Computed values

r2SCAN run on a-Ta₀.₈Zr₀.₂O₂.₄/Ga₂AsP interface (remark: a learned potential made the glass; this method failed its lab check) finished: insulator density = 6.543 g/cm^3, ε_inf (insulator) = 3.998
r2SCAN run on amorphous Zr0.8Ta0.2O2.1 on monolayer WSe2 (remark: a learned potential made the glass; this method failed its lab check) finished: insulator density = 5.717 g/cm^3, ε_inf (insulator) = 4.377
r2SCAN run on amorphous Si0.9Zn0.1O1.9 on InGaP2 (remark: a learned potential made the glass; this method failed its lab check) finished: insulator density = 2.321 g/cm^3, ε_inf (insulator) = 2.149
r2SCAN run on a-Si₀.₉Ta₀.₁O₁.₇₆N₀.₂/4H-SiC interface (remark: a learned potential made the glass) finished: insulator density = 2.777 g/cm^3, ε_inf (insulator) = 2.372
r2SCAN run on a-B₀.₅Si₀.₅O₀.₇N₀.₇/GaN interface (remark: a learned potential made the glass) finished: insulator density = 2.178 g/cm^3, ε_inf (insulator) = 2.746
r2SCAN run on a-Hf₀.₉Al₀.₁O₁.₉₅/4H-SiC interface (remark: a learned potential made the glass) finished: insulator density = 8.418 g/cm^3, ε_inf (insulator) = 3.997
r2SCAN run on a-Sc₀.₇B₀.₃O₀.₉₁N₀.₃₉/GaN interface (remark: a learned potential made the glass) finished: insulator density = 3.156 g/cm^3, ε_inf (insulator) = 4.206
r2SCAN run on a-Al₀.₆B₀.₄O₁.₅/Si interface (remark: a learned potential made the glass; this method failed its lab check) finished: insulator density = 2.361 g/cm^3, ε_inf (insulator) = 2.344
r2SCAN run on amorphous Al0.6Y0.4O1.5 on 4H-SiC (remark: a learned potential made the glass) finished: insulator density = 3.874 g/cm^3, ε_inf (insulator) = 3.138
r2SCAN run on amorphous Hf0.7Ga0.3O1.13N0.48 on GaN (remark: a learned potential made the glass) finished: insulator density = 8.235 g/cm^3, ε_inf (insulator) = 4.578
r2SCAN run on a-Zr₀.₉Nb₀.₁O₁.₄₉N₀.₃₇/SiGe interface (remark: a learned potential made the glass; this method failed its lab check) finished: insulator density = 5.344 g/cm^3, ε_inf (insulator) = 5.342
r2SCAN run on a-Al₀.₆Y₀.₄O₁.₅/GaN interface (remark: a learned potential made the glass) finished: insulator density = 3.874 g/cm^3, ε_inf (insulator) = 3.138